DFT results

Within rev-vdW-DF2, the reaction Ru(CH3)Cp(CO)2* → Ru(CH2)Cp(CO)2* + H* on Ru(0001) precovered with 7.5 CO per nm² (1.59 nm² cell) is found to have a C–H distance in the transition state, breaking bond of 1.45 Å, a magnitude of the imaginary vibrational wavenumber at the saddle point, slab kept rigid of 544 cm^-1, a net charge on the adsorbate at the saddle point (Bader partitioning) of -0.49 e and a zero-point vibrational energy correction to the forward reaction barrier of -0.14 eV. the bond scission of adsorbed CHCF2 that gives CCF2* and H* on iridium (100) was studied in rev-vdW-DF2 (remark: the saddle has no imaginary mode on a rigid slab), where its C–H distance in the transition state, breaking bond equals 1.20 Å, its net charge on the adsorbate at the saddle point (Bader partitioning) equals -0.49 e and its zero-point vibrational energy correction to the forward reaction barrier equals -0.11 eV.